Q: What does DD-RSH-CAM with spin-orbit coupling give for SrAs (space group P-62m, no. 189)?
A: The computed E_gap is 0.8 eV.

Task: estimate the DFT (r2SCAN) result for the (20-21) face of alpha2-Ti3Ga.
Answer: WF 4.1 eV